DFT results

Within HSE06, Cu<sub>3</sub>O [P-31m, No. 162] (at 6 GPa) (remark: doubtful) is found to have a calculated band gap of 0.31 eV.